DFT results

* FeSnSbO6 [P-31c]: r2SCAN+U 5s orbital population per Sb atom (occupied states) 0.7, barycentre of the filled part of the Sb 5s band referenced to the valence band edge Ev -8.02 eV, 5p orbital population per Sb atom (occupied states) 1.0, barycentre of the filled part of the Sb 5p band referenced to the valence band edge Ev -4.49 eV, 2p orbital population per O atom (occupied states) 5.1, barycentre of the filled part of the O 2p band referenced to the valence band edge Ev -2.48 eV
* Mg4Ag3Ga4 [C2/m]: r2SCAN meta-GGA 4d orbital population per Ag atom (occupied states) 9.8, centroid of the occupied Ag 4d PDOS (EF = 0) -5.63 eV, 4s orbital population per Ga atom (occupied states) 1.4, centroid of the occupied Ga 4s PDOS (EF = 0) -6.55 eV, 4p orbital population per Ga atom (occupied states) 2.9, centroid of the occupied Ga 4p PDOS (EF = 0) -3.33 eV
* Cu2ZnF6 [Pnnm]: r2SCAN+U 3d orbital population per Cu atom (occupied states) 9.1, barycentre of the filled part of the Cu 3d band referenced to the valence band edge Ev -2.71 eV, 3d orbital population per Zn atom (occupied states) 10, barycentre of the filled part of the Zn 3d band referenced to the valence band edge Ev -3.17 eV, 2p orbital population per F atom (occupied states) 5.7, barycentre of the filled part of the F 2p band referenced to the valence band edge Ev -3.02 eV
* BaNiIrAs2 [I-4m2]: r2SCAN meta-GGA 4s orbital population per As atom (occupied states) 1.7, centroid of the occupied As 4s PDOS (EF = 0) -11.90 eV, 4p orbital population per As atom (occupied states) 4.0, centroid of the occupied As 4p PDOS (EF = 0) -4.23 eV
* ordered CuSb0.5As0.5 [Amm2]: r2SCAN meta-GGA 3d orbital population per Cu atom (occupied states) 9.7, centroid of the occupied Cu 3d PDOS (EF = 0) -3.37 eV, 5s orbital population per Sb atom (occupied states) 1.8, centroid of the occupied Sb 5s PDOS (EF = 0) -9.38 eV, 5p orbital population per Sb atom (occupied states) 3.5, centroid of the occupied Sb 5p PDOS (EF = 0) -3.52 eV
* Fr2LiGdBr6 [Fm-3m]: r2SCAN+rVV10 5d orbital population per Gd atom (occupied states) 1.8, 4f orbital population per Gd atom (occupied states) 7.1, barycentre of the filled part of the Gd 4f band referenced to the valence band edge Ev -3.65 eV, 4p orbital population per Br atom (occupied states) 5.6, barycentre of the filled part of the Br 4p band referenced to the valence band edge Ev -1.13 eV
* Ca3Fe4V6O24 [P-1]: r2SCAN+U 3d orbital population per Fe atom (occupied states) 5.6, barycentre of the filled part of the Fe 3d band referenced to the valence band edge Ev -5.55 eV, 3d orbital population per V atom (occupied states) 2.9, barycentre of the filled part of the V 3d band referenced to the valence band edge Ev -3.06 eV, 2p orbital population per O atom (occupied states) 4.9, barycentre of the filled part of the O 2p band referenced to the valence band edge Ev -2.15 eV
* Y6Rh2Te3S [C2/m]: r2SCAN+rVV10 4d orbital population per Y atom (occupied states) 2.0, centroid of the occupied Y 4d PDOS (EF = 0) -2.81 eV, 4d orbital population per Rh atom (occupied states) 8.5, centroid of the occupied Rh 4d PDOS (EF = 0) -2.56 eV, 5s orbital population per Te atom (occupied states) 1.7, centroid of the occupied Te 5s PDOS (EF = 0) -12.05 eV
* CaLaIrPd [F-43m]: r2SCAN meta-GGA 4d orbital population per Pd atom (occupied states) 9.4, centroid of the occupied Pd 4d PDOS (EF = 0) -2.73 eV
* Gd6TcO12 [R-3]: r2SCAN meta-GGA 2p orbital population per O atom (occupied states) 4.8, barycentre of the filled part of the O 2p band referenced to the valence band edge Ev -2.87 eV
* CsSbBr6 [C2/m]: r2SCAN+rVV10 5p orbital population per Cs atom (occupied states) 6.0, barycentre of the filled part of the Cs 5p band referenced to the valence band edge Ev -6.70 eV, 5s orbital population per Sb atom (occupied states) 1.4, barycentre of the filled part of the Sb 5s band referenced to the valence band edge Ev -9.86 eV, 5p orbital population per Sb atom (occupied states) 2.4, 4p orbital population per Br atom (occupied states) 5.3
* Ca3Ni2 [Cmmm]: r2SCAN meta-GGA 3d orbital population per Ni atom (occupied states) 9.1, centroid of the occupied Ni 3d PDOS (EF = 0) -1.58 eV
* ScHfIn2 [P4/mmm]: r2SCAN meta-GGA 3d orbital population per Sc atom (occupied states) 1.9, centroid of the occupied Sc 3d PDOS (EF = 0) -1.41 eV, 5d orbital population per Hf atom (occupied states) 3.1, centroid of the occupied Hf 5d PDOS (EF = 0) -1.79 eV, 5s orbital population per In atom (occupied states) 1.1, centroid of the occupied In 5s PDOS (EF = 0) -6.14 eV
* Cs3NaBe2Cl8 [P-3m1]: r2SCAN+rVV10 5p orbital population per Cs atom (occupied states) 6.0, barycentre of the filled part of the Cs 5p band referenced to the valence band edge Ev -5.93 eV, 3p orbital population per Cl atom (occupied states) 5.6, barycentre of the filled part of the Cl 3p band referenced to the valence band edge Ev -1.30 eV
* Cu2TaGe [P4/mmm]: r2SCAN meta-GGA 4p orbital population per Ge atom (occupied states) 3.1, centroid of the occupied Ge 4p PDOS (EF = 0) -4.36 eV
* Ba2GeO4 [Pna2_1]: r2SCAN meta-GGA 2p orbital population per O atom (occupied states) 5.2, barycentre of the filled part of the O 2p band referenced to the valence band edge Ev -1.32 eV